Hf2Zr4CoIn2 in Amm2 by r²SCAN → average distance between Hf and its 2 nearest neighbours 3.015 Å
Hf5ZrFeSn2 in Amm2 by r²SCAN → average distance between Hf and its 2 nearest neighbours 2.818 Å